## hydroxylated (0001) slab of wurtzite ZnO (bridging OH: 5.6 nm⁻²), N atom (bonded to 2 C, and to Zn of the surface) of intact adsorbed pyridine, surface concentration Γ = 0.92 nm⁻²
HSE06 ΔSCF on r2SCAN+rVV10 geometries results
remark: not checked against measurements; the slab has an unscreened polarization field; a bond of the surface opens; less sure, as electrons probably drifted into a level that the hole pulls down
core-level binding-energy shift of N 1s with respect to N bonded to 2 C in pyridine vapor: -0.84 eV